First-principles data

Task: estimate the HSEsol result for Ti3Al (Pmmn).
Answer: calculated bandgap energy 0.0 eV
In the lab, Ti3Al (P63/mmc) shows a band gap of 0 eV (metallic, no gap).

Task: estimate the DFT-HSE06 result for a Te dopant on a Ge site (TeGe) in chalcopyrite zinc germanium arsenide (1/8 substitution).
Answer: calculated energy gap between occupied and unoccupied states 0.000 eV

Q: What does DFT-PBEsol give for YCuO3 (Pbcm)?
A: The directionally averaged hole effective mass (harmonic mean) is 1.210 m_0, the Voigt–Reuss–Hill shear modulus is 65.00 GPa, the E_VRH is 169.2 GPa, the polycrystalline Poisson's ratio ν (Hill average) is 0.301 and the longitudinal wave speed cL in a polycrystal is 6.393 km s⁻¹.

Q: What does DFT-PBEsol give for a (100)-oriented surface of okayamalite (Ca2B2SiO7) (3.5 Å thick film)?
A: The ionization potential is 6.0 eV.